r2SCAN+U run on NiZnCuF₆ (space group P4₂nm) finished: electron DOS effective mass = 6.4 m_0, N_C (300 K) = 4e+20 per cm³, E(next same-spin CB) − E(lowest CB) = 0.00 eV, ΔE from CBM to opposite-spin CBM = 2.56 eV, hole DOS mass m_dh = 25 m_0, VB effective density of states at 300 K = 3.1e+21 per cm³
r2SCAN run on BiRbF₄ (space group Pmmn) finished: electron DOS effective mass = 4.1 m_0, N_C (300 K) = 2.1e+20 per cm³, ΔE to next CB = 0.00 eV, m_h = 3.5 m_0, hole DOS mass m_dh = 8.0 m_0, VB effective density of states at 300 K = 5.6e+20 per cm³